breakdown of Hf(HBr)(NH)Br already adsorbed on Hf/N-terminated HfN(100) into Hf(NH)Br* and HBr*; harmonic transition-state theory on optB88-vdW//rev-vdW-DF2 (remark: the same calculation in rev-vdW-DF2 missed its lab check on barriers; freeing the products takes more than this barrier; a reactant or product has no intact minimum; further bonds break past the saddle); 200 °C forward rate constant, log10(k/s⁻¹): 10.9; 300 °C forward rate constant, log10(k/s⁻¹): 11.1; 400 °C forward rate constant, log10(k/s⁻¹): 11.3
MgF2(110), reaction Mg(OCH3)* + F* + Si(CH3)3(OCH3)(g) → Mg(OCH3)2* + SiF(CH3)3(g) at a top Mg atom (originally bonded to 5 F), 1.58 nm² cell; r2SCAN+rVV10 (remark: not checked against measurements; a state may be metastable); ΔE_uptake of the ligand: 0.15 eV
interstitial H atom near the interface of an Al2O3 layer on Ge(001), 0.3 Å into the Ge from interface 2, the lower (001) face of Ge against Al2O3, bonded to 1 O at charge +1, bonded to 1 O at charge -1; HSE06 (remark: one site in one model; the H stays a proton, with its electrons on the stack's own atoms; its depth differs with its charge); M_tot (spin) for charge state -1: 0.00 Bohr magnetons; H–O bond length, the shortest bond of the H atom, in charge state -1: 0.983 Å; atomic charge of H in the intrinsic atomic orbital basis, charge state -1: 0.38 e
GaN(10-10), with one F on each top Ga and one H on each top N, Cl atom (in Cl4Hf; bonded to Hf; accepting an H bond from N; one of 3 alike) of reacted HfCl4 (turned into Cl4FHf (with F from the slab, on F and Ga)), adsorbed at a surface density of 1.01 × 10¹⁴ per cm²; HSE06 ΔSCF on r2SCAN+rVV10 geometries (remark: its lab check passed, but had no case like this; other products may be lower); binding energy E_b of the chlorine 2p3/2 level with respect to the vacuum level of the surface without adsorbates (calibrated to one measured line): 204.31 eV
layered hexagonal (held flat) AlN with Mg on 25% of the cation sites and Zr on 25% of the cation sites, with the dopants filling whole columns along c, relaxed lattice, Al24Mg12Zr12N48 simulation cell; r2SCAN+rVV10; V per cation: 23.00 Å3; axial ratio c/a: 1.284
W diffusion along the symmetrical [1-10] tilt boundary (Σ = 3, (112) boundary plane) in body-centred cubic Mo; r²SCAN (remark: this method missed its lab check); activation energy Q for diffusion parallel to [1-10], incl. any defect formation: 4.30 eV; activation energy Q for diffusion parallel to [11-1], incl. any defect formation: 4.03 eV; activation energy in the easiest direction minus the bulk value: -0.69 eV; segregation-corrected activation energy difference, Q_gb + E_seg − Q_bulk (easiest direction): -0.68 eV
4H-silicon carbide, defect pair of a substitutional P impurity at the Si site and a substitutional Ti impurity at the Si site, 4H polytype, charge +1, C1 symmetry, atom: the defect's P, with 4 C as neighbours; r²SCAN; largest wavenumber from the one-atom partial Hessian (rest of the lattice frozen): 531 1/cm; Einstein-oscillator wavenumber ν̃_E for one atom vibrating along its second-stiffest axis in an otherwise rigid lattice: 513 1/cm; lowest vibrational wavenumber from the single-atom partial Hessian (all other atoms frozen): 507 1/cm
monoclinic Hf0.5Zr0.5O2, space group P21/c, with Ti substituted on 12.5% of the cation sublattice, +2% biaxial strain relative to the polar phase's (111) plane, lowest-energy orientation for this phase, one Hf14Zr14Ti4O64 SQS cell; LDA (remark: not checked against measurements); energy referenced to the polar Pca21 film: -20.5 meV per formula unit
In in place of one Ta atom 0.6 Å below the N-terminated ε-TaN(10-11) surface, In relaxes off the site; RPBE on rescaled rev-vdW-DF2 geometries (remark: the same calculation in rev-vdW-DF2 missed its lab check on pure metals; reference state: metastable, as a structure with a displaced host atom lies lower); energy change on moving the impurity to this site from an equivalent site 3.7 Å below the surface: -3.93 eV
threefold-coordinated Si defect (bonded to three Si) to which H is added, near the interface of HfSiO4 on (001)-oriented Si, 0.7 Å deep in Si, interface 1, top HfSiO4/Si(001) interface; HSE06 (remark: one site in one model; a lower structure may be missing; this method missed its lab check); ΔE_pass (molecular H2 reference, E_F at Si midgap, negative if exothermic): -1.15 eV
amorphous In-Zn oxide (In:Zn = 2:1), H atom (neighbours Zn at 1.59 Å (which has 4 O), Zn at 2.25 Å (5 O); nearest O at 2.67 and 2.73 Å) at interstitial H (charge -1; as H on metal; nearest metals Zn at 1.6 Å, Zn at 2.2 Å, Zn at 2.7 Å, In at 2.8 Å and Zn at 3.0 Å); HSE06 on r2SCAN geometries (remark: such values missed their lab check, which had only other elements; a learned potential made the glass; usually not the lowest form at this charge; includes a lasting rearrangement of the glass); ²H QCC (C_Q): 0.062 MHz; EFG asymmetry parameter η: 0.05
Si0.5Ge0.5(100) with all dimers as OH–Si–Ge–H, alternating in orientation along the row, N atom (in C8H25HfN4; bonded to H, 2 C and Hf) of reacted Hf(NMe2)4 (turned into C8H25HfN4 (with H from the slab, on O)), adsorbed at a surface density of 0.82 × 10¹⁴ per cm²; PBEsol ΔSCF on r2SCAN+rVV10 geometries (remark: not checked against measurements; one random arrangement of the alloy; other products may be lower); shift of the nitrogen 1s binding energy from that of nitrogen bonded to 2 C and one Hf in tetrakis(dimethylamino)hafnium vapour: 1.10 eV
a-In-Ga-O (cation ratio In:Ga = 1:2), O atom (bonded to 1 In and 2 Ga; 3.97 Å from the defect) at an O vacancy (charge +2; the missing O was bonded to 2 In and 1 Ga; nearest metals Ga at 2.1 Å, In at 2.2 Å, In at 2.4 Å, Ga at 2.9 Å and Ga at 3.4 Å); r²SCAN (remark: such values missed their lab check; a learned potential made the glass); ¹⁷O quadrupolar coupling constant C_Q: 4.65 MHz; EFG asymmetry parameter η: 0.49
monoclinic zirconia, defect pair of a substitutional F impurity at the O site and a substitutional Hf impurity at the Zr site, charge 0, spin 1/2, on the O site with 3 Zr at a mean 2.09 Å, about C1 symmetry, nucleus: O with 4 Zr at 2.16 to 2.26 Å, 4.0 Å from the atom with the most spin; HSE06; ¹⁷O HFC principal value A_ii (lowest in magnitude): 1.66 MHz; oxygen-17 hyperfine interaction tensor eigenvalue with the middle absolute value: 1.91 MHz; principal component of A(¹⁷O) with the largest absolute value: -5.54 MHz; core-polarization contribution to the ¹⁷O isotropic hyperfine coupling constant: 1.50 MHz
surface reaction Ni(tmeda)Cl2(a) + Al(a) → Ni(tmeda)Cl(a) + AlCl(a) on a Ni(111) slab, tmeda: tetramethylethylenediamine; rev-vdW-DF2 (remark: this method puts whole depositions too far uphill); surface reaction energy ΔE, each adsorbate in its own cell: -1.66 eV
IGZO (P2/m, No. 10), substitutional Tc impurity at the Ga site, Ga and Zn ordered in rows, charge +1, spin 3/2, about Cs symmetry, nucleus: In with 6 O at 2.13 to 2.23 Å, 3.66 Å from the atom with the most spin, mean of 2 alike; r2SCAN on HSE06 geometries (remark: the sign means little, as η is near 1); quadrupolar coupling constant C_Q of ¹¹⁵In: 150 MHz